W3Ta, (010)-oriented slab, thickness ≈ 9 Å, indexed as {110} in the underlying cubic cell, Ti substituted for the outermost Ta; PBEsol; mean nearest-neighbour distance 2.675 Å; thickness d from the bottommost to the topmost atom 6.701 Å; minimum distance d_min from a substitution site to any atom in the rest of the slab 2.696 Å
NbMn2S6 (C2/m), sheet, 1 layer; r2SCAN+D3(BJ); mean nearest-neighbour distance 2.348 Å; thickness d from the bottommost to the topmost atom 2.970 Å; length of lattice vector a 3.345 Å; b-axis length 17.24 Å